Q: What does rVV10 give for C5H3Cl2N (Fmm2)?
A: The volume is 13.3 Å³ per atom.

Task: estimate the DFT-LDA result for Ag1 Cu8 (R-3) (remark: doubtful: it includes the strain energy of another functional's geometry).
Answer: energy relative to the P-31m structure 1.09 meV/atom